DFT results

[r2SCAN+U] Mn3Cr3O8 (#12): bulk elastic modulus = 181 GPa
[r²SCAN] ScZrAu2Ga2 (#187): bulk elastic modulus = 121 GPa
[r2SCAN+U] Cu2AlCrO4 (#164): bulk elastic modulus = 179 GPa
[r²SCAN] Ba3GeO5 (#140): bulk elastic modulus = 78 GPa
[r²SCAN] BaAgIn (#12): bulk elastic modulus = 29 GPa
[r²SCAN] Y6Mg5Sn (Cmmm): bulk elastic modulus = 48 GPa
[r²SCAN] NaSr3IrO6 (R-3c): bulk elastic modulus = 105 GPa
[r2SCAN+rVV10] Na2SnBr6 (#162): bulk elastic modulus = 12 GPa